With r2SCAN+rVV10, we obtain for a (101)-oriented surface of Rb₃BN₂ [I4/mmm] (another cut) (remark: may be polar) a surface energy γ of 0.39 J/m2.
With r2SCAN, we obtain for LiDySe₂ [R3̄m] a crystal density of 5.89 g/cm3 and an energy relative to competing phases of -52 meV atom⁻¹.
Calculations on SrPd₆Sn [P4/mmm] with r2SCAN yield a crystal density of 10.13 g/cm3, an energy relative to competing phases of 90 meV atom⁻¹, an energy of cohesion of 4.14 eV atom⁻¹ and a DOS at E_F of 0.32 per eV per atom.
Calculations on a (111)-oriented surface of GdNi₄Au [F4̄3m] with RPBE yield a DFT-RPBE adsorption energy E_ads of N of -0.30 eV.